Computed values

crystal, symmetry, case, functional, remark, result, experimental value
O, Cmcm, -, SCAN+rVV10, -, atomic volume 11 Å3/atom, -
TiNbAu, P4/nmm, at 16 GPa, SevenNet-l3i5 (machine-learned potential), without LO-TO splitting, maximum zone-center phonon frequency (no LO-TO splitting) 241 cm⁻¹, -
AlWO₄, "C2/m, monoclinic", biaxially strained by +0.5% in the (010) plane, DFT (r2SCAN), -, "strain energy 0.817 meV/atom; average in-plane normal stress (+ tensile, − compressive) 2.608 GPa", -
bismuthinite (Bi2S3), Pnma, -, optB86b-vdW, "doubtful: the k-points may have missed a band edge, or a crossing of bands", computed minimum direct energy gap 1.438 eV, Bi2S3 (Pnma): smallest direct gap 1.7 eV (electrodeposited film)
Ti₂HfN₂, "Immm, orthorhombic", at p = 5 GPa, DFT (PBEsol), without LO-TO splitting, maximum zone-center phonon frequency (no LO-TO splitting) 646 cm⁻¹, -
MnTiTe₄, "P3̄m1, trigonal", at p = 0.5 GPa, r²SCAN+rVV10, -, computed energy gap 0.0 eV, -
NaTaN2, I-42d, -, hybrid DFT (HSE06), -, computed energy gap 3.8 eV, -
Ti₆SeO₅, "P6̄2m, hexagonal", -, hybrid DFT (HSE06), -, bulk modulus B0 223 GPa, -
Sr₂GeO₄, "P2₁/c, monoclinic", -, hybrid DFT (HSE06), -, atomic volume 15 Å3/atom, -
Zn₅S₂SeTe₂, "R3m, rhombohedral", under uniaxial strain of +1% in the [11̄00] direction, Stillinger-Weber (force field), -, minimum optical phonon frequency ω_min at the Γ point (imaginary modes negative) 42.53 cm⁻¹, -
cristobalite-type GeO₂, "P4₁2₁2, tetragonal", -, PET-OMAD-S (machine-learned potential), -, bulk modulus B0 19 GPa, "GeO2 (rutile, P42/mnm): bulk modulus 258 GPa (K' assumed 7)"
Zn₂HgMgTe₄, "P4̄m2, tetragonal", -, DFT (r2SCAN), -, harmonic mean of the directional hole effective masses 0.243 m_0, -
tetragonal Fe₂B, "I4/mcm, tetragonal", at p = 8 GPa, r²SCAN+SOC, -, magnetic moment per atom 1.5 Bohr magnetons per atom, Fe2B (I4/mcm) at ambient pressure: saturation moment per atom 1.27 μB (extrapolated to 0 K)
Tl₈PdNi₃, "Pm3̄m, cubic", -, hybrid DFT (HSE06), -, minimum optical phonon frequency ω_min at the Γ point (imaginary modes negative) 30.78 cm⁻¹, -
Ta₂TiBaO₈, "C2/m, monoclinic", -, DFT (PBEsol), without LO-TO splitting, maximum zone-center phonon frequency (no LO-TO splitting) 928 cm⁻¹, -
ZnYCdCa, "P4mm, tetragonal", -, DFT-LDA, -, computed energy gap 0.0 eV, -